Computed values

r²SCAN+rVV10 predicts that the etch step (*O)3Si(CH3) + HF(g) + H2O(g) → (*O)2SiF(CH3) + *OH + H2O(g) (HF breaking the Si-O back bond, with H2O as the proton's relay) on a-SiO₂ (4.1 Si-CH₃/nm²) (initial d(Si-O) = 1.62, 1.64, 1.67 Å and d(Si-C) = 1.85 Å at the reacting Si, 1.62 Å bond broken, cell area 1.45 nm²) (remark: not checked against measurements; one patch of a glass that a learned potential made; one site of one small amorphous model) has a ΔE_ads of the co-adsorbed reactant pair (negative if favorable) of -1.09 eV and a ΔEr for the most favorable site identified (isolated reactants → isolated products) of -2.15 eV.
PBEsol ΔSCF on r²SCAN geometries predicts that an oxygen–hydrogen defect pair (Oᵢ–Hᵢ) in indium gallium zinc oxide (InGaZnO₄) (P2/m, No. 10) (Ga and Zn ordered in rows, charge -1, atom: Ga with 6 O at 1.92 to 2.11 Å, 1.9 Å from the defect) (remark: such values missed their lab check, which had only other elements) has a Ga 2p core-level shift (CLS) referenced to the ideal bulk crystal of -0.66 eV.